DFT results

compound & system & functional & remark & result \\
\hline
In-Ga-O in the amorphous phase (In:Ga at. ratio 1:5) & Ga atom (bonded to 5 O; 3.59 Å from the defect) at interstitial H (charge -1; as H on metal; nearest metals Ga at 1.6 Å, In at 2.3 Å, Ga at 3.0 Å, In at 3.1 Å and Ga at 3.2 Å) & r2SCAN & such values missed their lab check; a learned potential made the glass; usually not the lowest form at this charge & C_Q(⁷¹Ga) -12.9 MHz; asymmetry parameter η of the electric field gradient tensor 0.60 \\
amorphous Ga-Zn oxide (Ga:Zn = 2:1) & Ga atom (bonded to 5 O at 1.89 to 2.07 Å), defect-free, quenched sample 5 & r2SCAN with semicore states & such values missed their lab check; a learned potential made the glass & C_Q(⁷¹Ga) 9.8 MHz \\